{"compound": "AsCdClZn", "space_group": "#160", "method": "PET-OMAD-S (machine-learned potential)", "shear modulus (Hill average) [GPa]": 12.38, "Young's modulus (Hill average) [GPa]": 32.56, "elastic constant C11 [GPa]": 82.63, "elastic constant C12 [GPa]": 42.69, "elastic constant C13 [GPa]": 9.66, "elastic constant C33 [GPa]": 28.08}
{"compound": "Al2PAs", "space_group": "P-4m2", "system": "on the lattice of Ga2PAs", "method": "DFT-PBE", "shear modulus (Hill average) [GPa]": 43.33, "Young's modulus (Hill average) [GPa]": 108.7, "elastic constant C11 [GPa]": 139.8, "elastic constant C12 [GPa]": 27.81, "elastic constant C13 [GPa]": 53.61}
{"compound": "half-Heusler PdSnZr", "method": "MS2", "shear modulus (Hill average) [GPa]": 63.29, "Young's modulus (Hill average) [GPa]": 163.8, "elastic constant C11 [GPa]": 205.7, "elastic constant C12 [GPa]": 95.88, "elastic constant C44 [GPa]": 69.57}
{"compound": "indium gallium aluminum antimonide (InGaAl₂Sb₄)", "space_group": "#6", "method": "PET-MAD-S 1.6 (machine-learned potential)", "shear modulus (Hill average) [GPa]": 25.69, "Young's modulus (Hill average) [GPa]": 65.38}
{"compound": "1T-tin(IV) selenide", "method": "rev-vdW-DF2", "shear modulus (Hill average) [GPa]": 18.10, "Young's modulus (Hill average) [GPa]": 45.73, "elastic constant C11 [GPa]": 97.77, "elastic constant C12 [GPa]": 27.52, "elastic constant C13 [GPa]": 17.09}
{"compound": "AsIMgZn", "space_group": "#156", "method": "PBE+D3(BJ)", "shear modulus (Hill average) [GPa]": 10.81, "Young's modulus (Hill average) [GPa]": 28.59, "elastic constant C11 [GPa]": 76.06, "elastic constant C12 [GPa]": 32.62, "elastic constant C13 [GPa]": 5.60}
{"compound": "B₄KNa₇O₁₀", "space_group": "#1", "method": "MACE-MPA-0 (machine-learned potential)", "shear modulus (Hill average) [GPa]": 21.28, "Young's modulus (Hill average) [GPa]": 55.29, "Poisson's ratio (Hill average)": 0.299, "longitudinal speed of sound in a polycrystal [km/s]": 5.503, "transverse speed of sound in a polycrystal [km/s]": 2.946, "elastic Debye temperature [K]": 423.1}
{"compound": "Cu5AuSn2", "space_group": "Amm2", "method": "PET-OMAD-S (machine-learned potential)", "shear modulus (Hill average) [GPa]": 31.81, "Young's modulus (Hill average) [GPa]": 87.15, "Poisson's ratio (Hill average)": 0.370, "longitudinal speed of sound in a polycrystal [km/s]": 3.813, "transverse speed of sound in a polycrystal [km/s]": 1.733, "elastic Debye temperature [K]": 237.2}
{"compound": "ordered Nb₀.₅Ta₀.₅Co₂", "space_group": "#216", "method": "SevenNet-0 (machine-learned potential)", "shear modulus (Hill average) [GPa]": 54.95, "Young's modulus (Hill average) [GPa]": 151.5, "elastic constant C11 [GPa]": 262.5, "elastic constant C12 [GPa]": 180.0, "elastic constant C44 [GPa]": 66.62, "Poisson's ratio (Hill average)": 0.378}
{"compound": "AlAs₄BGa₂", "space_group": "#6", "method": "MACE-MPA-0 (machine-learned potential)", "shear modulus (Hill average) [GPa]": 33.62, "Young's modulus (Hill average) [GPa]": 86.93}
{"compound": "TlSe-type InKS₂", "space_group": "#140", "method": "MACE-MPA-0 (machine-learned potential)", "shear modulus (Hill average) [GPa]": 13.82, "Young's modulus (Hill average) [GPa]": 34.68, "elastic constant C11 [GPa]": 40.50, "elastic constant C12 [GPa]": 15.21, "elastic constant C13 [GPa]": 4.22, "elastic constant C33 [GPa]": 90.58}
{"compound": "WMo3S8", "space_group": "Imm2", "method": "PET-OMat-S+D3(BJ) (machine-learned potential)", "shear modulus (Hill average) [GPa]": 36.69, "Young's modulus (Hill average) [GPa]": 91.25, "Poisson's ratio (Hill average)": 0.244}
{"compound": "SnSiO4", "space_group": "F-43m", "method": "PET-MAD-S 1.6 (machine-learned potential)", "shear modulus (Hill average) [GPa]": 23.86, "Young's modulus (Hill average) [GPa]": 67.19, "elastic constant C11 [GPa]": 137.4, "elastic constant C12 [GPa]": 114.2, "elastic constant C44 [GPa]": 38.50}
{"compound": "iridium palladium silicide (IrPdSi₂)", "space_group": "#31", "method": "SevenNet-0 (machine-learned potential)", "remark": "doubtful: it relaxed to a cell whose proportions differ from the given one's by over 8%", "shear modulus (Hill average) [GPa]": 31.05, "Young's modulus (Hill average) [GPa]": 86.87, "Poisson's ratio (Hill average)": 0.399, "longitudinal speed of sound in a polycrystal [km/s]": 4.296, "transverse speed of sound in a polycrystal [km/s]": 1.762, "elastic Debye temperature [K]": 242.2}
{"compound": "barium dichloride", "space_group": "#164", "method": "PET-OMAD-S+D3(BJ) (machine-learned potential)", "shear modulus (Hill average) [GPa]": 30.70, "Young's modulus (Hill average) [GPa]": 58.62, "energy relative to the Pnma structure [meV/atom]": 161.0, "Poisson's ratio (Hill average)": -0.045}
{"compound": "ordered Si₀.₅Ge₀.₅", "space_group": "#156", "method": "PET-MAD-S 1.6 (machine-learned potential)", "shear modulus (Hill average) [GPa]": 47.36, "Young's modulus (Hill average) [GPa]": 118.0, "elastic constant C11 [GPa]": 147.8, "elastic constant C12 [GPa]": 47.01, "elastic constant C13 [GPa]": 37.84, "elastic constant C33 [GPa]": 155.2}
{"compound": "maldonite (Au₂Bi)", "method": "PET-MAD-S 1.6 (machine-learned potential)", "shear modulus (Hill average) [GPa]": 18.28, "Young's modulus (Hill average) [GPa]": 52.07, "elastic constant C11 [GPa]": 133.4, "elastic constant C12 [GPa]": 104.9, "elastic constant C44 [GPa]": 21.59, "Poisson's ratio (Hill average)": 0.424}
{"compound": "copper zinc oxide (CuZn₇O₈)", "space_group": "#38", "method": "MACE-MPA-0 (machine-learned potential)", "shear modulus (Hill average) [GPa]": 35.05, "Young's modulus (Hill average) [GPa]": 96.19, "Poisson's ratio (Hill average)": 0.372, "longitudinal speed of sound in a polycrystal [km/s]": 5.625, "transverse speed of sound in a polycrystal [km/s]": 2.540, "elastic Debye temperature [K]": 368.4}
{"compound": "manganese cobalt arsenide (MnCoAs)", "space_group": "#129", "method": "PET-OMat-S (machine-learned potential)", "shear modulus (Hill average) [GPa]": 56.46, "Young's modulus (Hill average) [GPa]": 142.5, "elastic constant C11 [GPa]": 156.8, "elastic constant C12 [GPa]": 25.29, "elastic constant C13 [GPa]": 82.98, "elastic constant C33 [GPa]": 280.1}
{"compound": "HfWZr2Si4", "space_group": "Pm", "method": "PET-OMat-S (machine-learned potential)", "shear modulus (Hill average) [GPa]": 97.66, "Young's modulus (Hill average) [GPa]": 242.9, "Poisson's ratio (Hill average)": 0.243, "longitudinal speed of sound in a polycrystal [km/s]": 5.918, "transverse speed of sound in a polycrystal [km/s]": 3.446, "elastic Debye temperature [K]": 446.3}
{"compound": "Li2TaPO6", "space_group": "P4/m", "method": "PET-OMat-S (machine-learned potential)", "shear modulus (Hill average) [GPa]": 129.9, "Young's modulus (Hill average) [GPa]": 314.4, "elastic constant C11 [GPa]": 327.4, "elastic constant C12 [GPa]": 130.8, "elastic constant C13 [GPa]": 72.43, "elastic constant C33 [GPa]": 422.7}
{"compound": "Li2H6SeSO10", "space_group": "P1", "method": "MACE-MPA-0 (machine-learned potential)", "shear modulus (Hill average) [GPa]": 10.95, "Young's modulus (Hill average) [GPa]": 27.80, "Poisson's ratio (Hill average)": 0.270, "longitudinal speed of sound in a polycrystal [km/s]": 3.946, "transverse speed of sound in a polycrystal [km/s]": 2.216, "elastic Debye temperature [K]": 331.8}
{"compound": "Cd₂SeTe₂Zn", "space_group": "#156", "method": "DFT-PBEsol", "shear modulus (Hill average) [GPa]": 16.33, "Young's modulus (Hill average) [GPa]": 43.84, "elastic constant C11 [GPa]": 69.79, "elastic constant C12 [GPa]": 34.04, "elastic constant C13 [GPa]": 31.92, "elastic constant C33 [GPa]": 82.49}
{"compound": "Al₄Ga₂NP₅", "space_group": "#156", "method": "GFN1-xTB (tight binding)", "shear modulus (Hill average) [GPa]": 34.78, "Young's modulus (Hill average) [GPa]": 89.79, "elastic constant C11 [GPa]": 122.4, "elastic constant C12 [GPa]": 54.55, "elastic constant C13 [GPa]": 37.78, "elastic constant C33 [GPa]": 139.2}
{"compound": "Cd2Zn2Se2TeS", "space_group": "P3", "method": "Stillinger-Weber (force field)", "shear modulus (Hill average) [GPa]": 31.85, "Young's modulus (Hill average) [GPa]": 82.04, "highest zone-centre vibration of the computed cell [cm⁻¹]": 414.0, "energy relative to the P3m1 order [meV/atom]": -18.46}
{"compound": "TiGe", "space_group": "F-43m", "system": "on the lattice of SnGe", "method": "DFT (r2SCAN)", "shear modulus (Hill average) [GPa]": 4.62, "Young's modulus (Hill average) [GPa]": 13.26, "elastic constant C11 [GPa]": 37.88, "elastic constant C12 [GPa]": 31.98, "elastic constant C44 [GPa]": 6.24}
{"compound": "Au3InBi4", "space_group": "P-3m1", "method": "PET-MAD-S 1.6 (machine-learned potential)", "shear modulus (Hill average) [GPa]": 15.55, "Young's modulus (Hill average) [GPa]": 43.11, "elastic constant C11 [GPa]": 83.68, "elastic constant C12 [GPa]": 59.12, "elastic constant C13 [GPa]": 51.20, "elastic constant C33 [GPa]": 78.23}
{"compound": "layered hexagonal aluminium nitride", "space_group": "#194", "method": "DFT-PBEsol", "shear modulus (Hill average) [GPa]": 123.8, "Young's modulus (Hill average) [GPa]": 311.7, "energy relative to the wurtzite structure [meV/atom]": 91.58, "Poisson's ratio (Hill average)": 0.258, "longitudinal speed of sound in a polycrystal [km/s]": 10.44, "experiment": "AlN (P63mc): shear modulus = 137 GPa (ceramic, 298 K, hot-pressed); AlN (hexagonal, P63mc): Young's modulus = 310 GPa; AlN (wurtzite, P63mc): Poisson's ratio = 0.23 (ceramic), longitudinal speed of sound = 10127 m/s, or 10.127 km/s"}
{"compound": "rock-salt indium(II) selenide", "space_group": "#225", "method": "PET-MAD-S 1.6 (machine-learned potential)", "shear modulus (Hill average) [GPa]": 21.96, "Young's modulus (Hill average) [GPa]": 57.74, "elastic constant C11 [GPa]": 86.71, "elastic constant C12 [GPa]": 34.54, "elastic constant C44 [GPa]": 19.57, "Poisson's ratio (Hill average)": 0.315}
{"compound": "Li4GeCS6", "space_group": "Cm", "method": "DFT-PBE", "shear modulus (Hill average) [GPa]": 10.39, "Young's modulus (Hill average) [GPa]": 27.42, "Poisson's ratio (Hill average)": 0.320, "longitudinal speed of sound in a polycrystal [km/s]": 4.352, "transverse speed of sound in a polycrystal [km/s]": 2.241}
{"compound": "Co6Pd", "space_group": "P-3m1", "method": "PET-OMat-S (machine-learned potential)", "shear modulus (Hill average) [GPa]": 86.11, "Young's modulus (Hill average) [GPa]": 221.2, "elastic constant C11 [GPa]": 302.9, "elastic constant C12 [GPa]": 124.7, "elastic constant C13 [GPa]": 91.72, "elastic constant C33 [GPa]": 319.4}
{"compound": "tantalum niobium carbide (Ta₄Nb₃C₇)", "space_group": "#166", "method": "PET-OMat-S (machine-learned potential)", "shear modulus (Hill average) [GPa]": 169.8, "Young's modulus (Hill average) [GPa]": 428.8, "elastic constant C11 [GPa]": 516.4, "elastic constant C12 [GPa]": 176.4, "elastic constant C13 [GPa]": 212.5, "elastic constant C33 [GPa]": 479.8}